{"formula": "YScAlN3", "sg": "C2/m", "xc": "r²SCAN", "hole mass (harmonic mean over directions) [m_e]": 0.443}